| crystal | symmetry | case | theory | remark | result |
|---|---|---|---|---|---|
| La₂Pd₅Pt₇Sb₂ | Fmm2, no. 42 | - | DFT-PBEsol | - | calculated band gap 0.00 eV |
| CaCuO₂ | P4/mmm, no. 123 | Sn_Cu defect, 1 in every 8 substituted | DFT (LDA) | - | average DOS within approximately ±0.4 eV of the Fermi level 0.115 states/eV per atom |
| MgMoO₄ | C2/c, no. 15 | - | DFT (LDA) | doubtful | hole effective mass mh* harmonically averaged over directions 1.361 m_0 |
| Hf4SSe6Te | Cm | - | vdW-DF2 | doubtful: it includes the strain energy of another functional's geometry | enthalpy of formation -1.27 eV/atom |
| Ti₆InBi | Pm3̄, no. 200 | neutral Heᵢ defect, 32-atom simulation cell | DFT-r2SCAN | - | average DOS within approximately ±0.4 eV of the Fermi level 1.357 states/eV per atom |
| InGeTe₂ | R3̄m, no. 166 | (112̄0) surface, 4.3 Å thick film | DFT-PBEsol | - | specific surface energy 0.27 J m-2 |
| Sr3CaIrO6 | R-3c | S substituting for O, 1 in 24 | GW (G₀W₀@r2SCAN) | - | calculated largest eigenvalue gap in the neighborhood of the Fermi level 2.181 eV |
| BaH₂At | Cm, no. 8 | neutral V_At defect (7-fold site), 32-atom simulation cell | DFT-PBEsol | - | M_tot per cell 1 Bohr magnetons; maximum spin magnetic moment on a single atom 0.024 Bohr magnetons |
| K₂CuPbN₆O₁₂ | Fmmm, no. 69 | neutral V_O defect, 44-atom simulation cell | DFT-r2SCAN | - | M_tot per cell 0.000 Bohr magnetons |
| Ti₅Ge₂Sb | I4/mcm, no. 140 | neutral V_Sb defect, 32-site supercell, all Δμ = 0 relative to the elemental phases | DFT (LDA) | doubtful: it includes the strain energy of another functional's geometry | E_form 5.49 eV |
| Ti2TaW2N5 | P3m1 | S substituting for N (next to 3 Ta and 3 Ti), 1 in 20 | SG4 | doubtful: it includes the strain energy of another functional's geometry | substitution energy E_sub 2.15 eV |
| Y₄AuAl₃ | P4/mmm, no. 123 | - | DFT-HSE06 | doubtful: it includes the strain energy of another functional's geometry | enthalpy of formation -0.58 eV/atom |
| Nb3W2Mo2 | R-3m | (10-11) surface, 11.5 Å film | DFT-r2SCAN | - | workfunction 4.08 eV |
| TiIrCoGe | I4̄m2, no. 119 | - | SevenNet-l3i5 (machine-learned potential) | without LO-TO splitting | top zone-centre optical mode 219 cm⁻¹ |
| NbMn₂S₆ | - | As_S defect (next to 1 Mn and 2 Nb) in a sheet, 1 in every 18 substituted | DFT-PBEsol | - | average DOS within approximately ±0.4 eV of the Fermi level 0.413 states/eV per atom; spin polarisation in the vicinity of the Fermi level -43.39 %; maximum spin magnetic moment on a single atom 2.308 Bohr magnetons |
| Ag3Ga2Al6 | R-3m | neutral N interstitial, 44-atom cell, from the pure elements | MS-PBEl | doubtful: it includes the strain energy of another functional's geometry | E_form -1.04 eV |